Calculated properties

the Ca-Ir-Zn compound CaIr$_{2}$Zn$_{9}$ (space group I4$_{1}$/amd, No. 141) was studied in r²SCAN, where its absolute value of the nuclear quadrupole coupling constant of iridium equals 272 MHz and its highest-frequency Ir NQR line equals 150 MHz.
Zr$_{3}$PdPt$_{2}$In$_{2}$Ga (space group Amm2, No. 38) was studied in r²SCAN, where its EFG V$_{zz}$ (Pt) equals 21.9 ×10²¹ V/m² and its EFG asymmetry parameter η at the Pt site equals 0.23.
Within r2SCAN+SOC, C2H12FeN10O6 (space group P-1) is found to have an orbital moment of Fe with magnetisation in the [1 −0.29 −0.08] direction of 0.038 μB and an orbital moment of Fe with magnetisation in the [0.13 1 −0.89] direction of 0.032 μB.
chromium diselenide (space group R3m, No. 160) was studied in r2SCAN+rVV10, where its per-axis rms displacement of Cr atoms from equilibrium at 0 K equals 0.041 angstrom and its per-axis rms displacement of Se atoms from equilibrium at 0 K equals 0.041 angstrom.